When C<sub>7</sub>H<sub>7</sub>Cl<sub>2</sub>NO<sub>2</sub>S in P-1 is calculated with r2SCAN+rVV10, the elastic constant C<sub>11</sub> is 17.5 GPa, the elastic constant C<sub>12</sub> is 9.5 GPa, the elastic constant C<sub>13</sub> is 10.3 GPa, the elastic constant C<sub>22</sub> is 14.9 GPa, the elastic constant C<sub>23</sub> is 9.9 GPa and the elastic constant C<sub>33</sub> is 25.8 GPa.
When MnTiGeO6 in P42nm is calculated with r2SCAN+U, the elastic constant C<sub>11</sub> is 312 GPa, the elastic constant C<sub>12</sub> is 207 GPa, the elastic constant C<sub>13</sub> is 162 GPa, the elastic constant C<sub>33</sub> is 513 GPa, the elastic constant C<sub>44</sub> is 145 GPa and the elastic constant C<sub>66</sub> is 241 GPa.
We ran r2SCAN on Ba<sub>4</sub>AgAu<sub>3</sub> in Pm and found that its elastic constant C<sub>46</sub> is 0.4 GPa.
When HfIr<sub>7</sub> in Fm-3m is calculated with r2SCAN, the elastic constant C<sub>11</sub> is 541 GPa, the elastic constant C<sub>12</sub> is 232 GPa and the elastic constant C<sub>44</sub> is 255 GPa.
We ran r2SCAN+rVV10 on SnCl4·5H2O in C2/c and found that its elastic constant C<sub>46</sub> is -1.7 GPa.
We ran r2SCAN on half-Heusler ScNiBi in F-43m and found that its elastic constant C<sub>11</sub> is 188 GPa, its elastic constant C<sub>12</sub> is 54.9 GPa and its elastic constant C<sub>44</sub> is 57.6 GPa.
When InPS<sub>4</sub> in P2<sub>1</sub>/c is calculated with r2SCAN+rVV10, the elastic constant C<sub>44</sub> is 12.6 GPa, the elastic constant C<sub>55</sub> is 16.1 GPa, the elastic constant C<sub>66</sub> is 16.2 GPa, the elastic constant C<sub>15</sub> is -0.8 GPa, the elastic constant C<sub>25</sub> is -1.1 GPa and the elastic constant C<sub>35</sub> is -2.1 GPa.
When PdCuAu<sub>6</sub> in P4/mmm is calculated with r2SCAN, the elastic constant C<sub>11</sub> is 179 GPa, the elastic constant C<sub>12</sub> is 151 GPa, the elastic constant C<sub>13</sub> is 145 GPa, the elastic constant C<sub>33</sub> is 180 GPa, the elastic constant C<sub>44</sub> is 36.5 GPa and the elastic constant C<sub>66</sub> is 38.1 GPa.
We ran r2SCAN+rVV10 on C<sub>12</sub>H<sub>8</sub>CdN<sub>8</sub> in C2/c and found that its elastic constant C<sub>44</sub> is 4.2 GPa, its elastic constant C<sub>55</sub> is 9.4 GPa, its elastic constant C<sub>66</sub> is 5.9 GPa, its elastic constant C<sub>15</sub> is 5.9 GPa, its elastic constant C<sub>25</sub> is 0.2 GPa and its elastic constant C<sub>35</sub> is -4.8 GPa.
When HfMn<sub>4</sub>B<sub>2</sub> in Cmmm is calculated with r2SCAN, the elastic constant C<sub>11</sub> is 258 GPa, the elastic constant C<sub>12</sub> is 101 GPa, the elastic constant C<sub>13</sub> is 119 GPa, the elastic constant C<sub>22</sub> is 370 GPa, the elastic constant C<sub>23</sub> is 37.9 GPa and the elastic constant C<sub>33</sub> is 267 GPa.
When Sr<sub>2</sub>Ru<sub>2</sub>CP<sub>2</sub> in C2/m is calculated with r2SCAN, the elastic constant C<sub>11</sub> is 208 GPa, the elastic constant C<sub>12</sub> is 55.3 GPa, the elastic constant C<sub>13</sub> is 46.7 GPa, the elastic constant C<sub>22</sub> is 164 GPa, the elastic constant C<sub>23</sub> is 61.5 GPa and the elastic constant C<sub>33</sub> is 125 GPa.
When MgCoGa2 in P21/c is calculated with r2SCAN, the elastic constant C<sub>44</sub> is 69.9 GPa, the elastic constant C<sub>55</sub> is 73.2 GPa, the elastic constant C<sub>66</sub> is 63.3 GPa, the elastic constant C<sub>15</sub> is 0.7 GPa, the elastic constant C<sub>25</sub> is 3.3 GPa and the elastic constant C<sub>35</sub> is 17.1 GPa.
When Ba<sub>5</sub>Ga<sub>4</sub>Se<sub>10</sub> in Fmm2 is calculated with r2SCAN+rVV10, the elastic constant C<sub>44</sub> is 28.2 GPa, the elastic constant C<sub>55</sub> is 19.1 GPa and the elastic constant C<sub>66</sub> is 30.0 GPa.
We ran r2SCAN on ScNiAl<sub>2</sub> in Cmcm and found that its elastic constant C<sub>44</sub> is 82.5 GPa, its elastic constant C<sub>55</sub> is 120 GPa and its elastic constant C<sub>66</sub> is 66.8 GPa.
When Y<sub>2</sub>NiGa<sub>3</sub> in Cm is calculated with r2SCAN, the elastic constant C<sub>44</sub> is 64.8 GPa, the elastic constant C<sub>55</sub> is 48.6 GPa, the elastic constant C<sub>66</sub> is 67.3 GPa, the elastic constant C<sub>15</sub> is -2.2 GPa, the elastic constant C<sub>25</sub> is 16.8 GPa and the elastic constant C<sub>35</sub> is 4.7 GPa.
We ran r2SCAN+rVV10 on C<sub>16</sub>H<sub>12</sub>I<sub>2</sub> in R-3m and found that its elastic constant C<sub>11</sub> is 17.0 GPa, its elastic constant C<sub>12</sub> is 4.9 GPa, its elastic constant C<sub>13</sub> is 9.7 GPa, its elastic constant C<sub>33</sub> is 34.9 GPa, its elastic constant C<sub>44</sub> is 12.0 GPa and its elastic constant C<sub>14</sub> is 1.0 GPa.
We ran r2SCAN on Zr<sub>3</sub>NiIr<sub>2</sub>Zn<sub>2</sub>In in Amm2 and found that its elastic constant C<sub>44</sub> is 53.3 GPa, its elastic constant C<sub>55</sub> is 76.2 GPa and its elastic constant C<sub>66</sub> is 88.5 GPa.
When LaY3Sb4 in Cmmm is calculated with r2SCAN+rVV10, the elastic constant C<sub>11</sub> is 111 GPa, the elastic constant C<sub>12</sub> is 18.0 GPa, the elastic constant C<sub>13</sub> is 60.0 GPa, the elastic constant C<sub>22</sub> is 154 GPa, the elastic constant C<sub>23</sub> is 17.9 GPa and the elastic constant C<sub>33</sub> is 111 GPa.
When lithium formate monohydrate (CH<sub>3</sub>LiO<sub>3</sub>) is calculated with r2SCAN+rVV10, the elastic constant C<sub>44</sub> is 5.2 GPa, the elastic constant C<sub>55</sub> is 18.3 GPa and the elastic constant C<sub>66</sub> is 4.9 GPa.
When Nb<sub>2</sub>CoB<sub>2</sub> in Immm is calculated with r2SCAN, the elastic constant C<sub>44</sub> is 208 GPa, the elastic constant C<sub>55</sub> is 211 GPa and the elastic constant C<sub>66</sub> is 182 GPa.
When Sr<sub>5</sub>CaSe<sub>6</sub> in C2/m is calculated with r2SCAN+rVV10, the elastic constant C<sub>46</sub> is 11.5 GPa.
When Sr<sub>5</sub>Pt<sub>2</sub>Ag in I4/mcm is calculated with r2SCAN, the elastic constant C<sub>11</sub> is 54.4 GPa, the elastic constant C<sub>12</sub> is 22.5 GPa, the elastic constant C<sub>13</sub> is 21.9 GPa, the elastic constant C<sub>33</sub> is 44.0 GPa, the elastic constant C<sub>44</sub> is 9.9 GPa and the elastic constant C<sub>66</sub> is 17.6 GPa.
When YCo4Sn4Ge2 in I-42m is calculated with r2SCAN, the elastic constant C<sub>11</sub> is 217 GPa, the elastic constant C<sub>12</sub> is 59.1 GPa, the elastic constant C<sub>13</sub> is 75.5 GPa, the elastic constant C<sub>33</sub> is 241 GPa, the elastic constant C<sub>44</sub> is 67.0 GPa and the elastic constant C<sub>66</sub> is 21.2 GPa.
We ran r2SCAN on Hf3TiO8 in P-1 and found that its elastic constant C<sub>44</sub> is 81.3 GPa, its elastic constant C<sub>55</sub> is 115 GPa, its elastic constant C<sub>66</sub> is 84.1 GPa, its elastic constant C<sub>14</sub> is 18.1 GPa, its elastic constant C<sub>15</sub> is 18.6 GPa and its elastic constant C<sub>16</sub> is 36.1 GPa.
We ran r2SCAN+rVV10 on C9H10EuN3O9 in P-1 and found that its elastic constant C<sub>11</sub> is 48.7 GPa, its elastic constant C<sub>12</sub> is 25.3 GPa, its elastic constant C<sub>13</sub> is 25.9 GPa, its elastic constant C<sub>22</sub> is 30.9 GPa, its elastic constant C<sub>23</sub> is 20.7 GPa and its elastic constant C<sub>33</sub> is 43.5 GPa.
When CsNi(SCN)<sub>3</sub> in P2<sub>1</sub>/c is calculated with r2SCAN, the elastic constant C<sub>11</sub> is 50.9 GPa, the elastic constant C<sub>12</sub> is 8.3 GPa, the elastic constant C<sub>13</sub> is 9.8 GPa, the elastic constant C<sub>22</sub> is 19.6 GPa, the elastic constant C<sub>23</sub> is 7.8 GPa and the elastic constant C<sub>33</sub> is 36.9 GPa.
We ran r2SCAN on Rh<sub>3</sub>PdIn<sub>4</sub> in R-3m (remark: elastically unstable) and found that its elastic constant C<sub>11</sub> is 230 GPa, its elastic constant C<sub>12</sub> is 145 GPa, its elastic constant C<sub>13</sub> is 108 GPa, its elastic constant C<sub>33</sub> is 264 GPa, its elastic constant C<sub>44</sub> is -0.2 GPa and its elastic constant C<sub>14</sub> is -54.0 GPa.
We ran r2SCAN on LiZnF3 in R3c and found that its elastic constant C<sub>11</sub> is 135 GPa, its elastic constant C<sub>12</sub> is 59.6 GPa, its elastic constant C<sub>13</sub> is 54.4 GPa, its elastic constant C<sub>33</sub> is 124 GPa, its elastic constant C<sub>44</sub> is 39.0 GPa and its elastic constant C<sub>14</sub> is 0.6 GPa.
When SrGe(AsO<sub>4</sub>)<sub>2</sub> in C2/m is calculated with r2SCAN, the elastic constant C<sub>11</sub> is 115 GPa, the elastic constant C<sub>12</sub> is 58.9 GPa, the elastic constant C<sub>13</sub> is 29.9 GPa, the elastic constant C<sub>22</sub> is 242 GPa, the elastic constant C<sub>23</sub> is 47.7 GPa and the elastic constant C<sub>33</sub> is 120 GPa.
When Y<sub>3</sub>ZnAl<sub>3</sub>Si<sub>2</sub> in P-62m is calculated with r2SCAN, the elastic constant C<sub>11</sub> is 145 GPa, the elastic constant C<sub>12</sub> is 56.2 GPa, the elastic constant C<sub>13</sub> is 60.2 GPa, the elastic constant C<sub>33</sub> is 158 GPa and the elastic constant C<sub>44</sub> is 78.0 GPa.
We ran r2SCAN on YAg<sub>2</sub>CuF<sub>8</sub> in P-1 and found that its elastic constant C<sub>24</sub> is 3.8 GPa, its elastic constant C<sub>25</sub> is 1.2 GPa, its elastic constant C<sub>26</sub> is -10.7 GPa, its elastic constant C<sub>34</sub> is -5.7 GPa, its elastic constant C<sub>35</sub> is 0.5 GPa and its elastic constant C<sub>36</sub> is -1.4 GPa.
We ran r2SCAN+rVV10 on Hg2ZnTe3 in Cc and found that its elastic constant C<sub>46</sub> is -6.5 GPa.